DFT results

Ba2Zn3TlSn4 (P-4m2) by r2SCAN+SOC (remark: doubtful) => density of states within about 0.4 eV of the Fermi level 0.245 states/eV per atom
monoclinic Sb₄STe₅ (Pm, No. 6) by PET-OMat-S+D3(BJ) (machine-learned potential) => shear modulus (Hill average) 18.00 GPa, Young's modulus (Hill average) 46.26 GPa, Poisson's ratio (Hill average) 0.285
(110) cubic HfNiGe surface (F-43m, No. 216), 8.2 Å film by r2SCAN+rVV10 => surface energy 2.63 J/m2
triclinic lanthanum disilicate (P1, No. 1), substitutional Cl impurity at the O site (Cl_O) (site 11 of 14), 1 in 28 by DFT-PBEsol => net spin moment of the cell 1 μB, largest spin moment on one atom 0.155 μB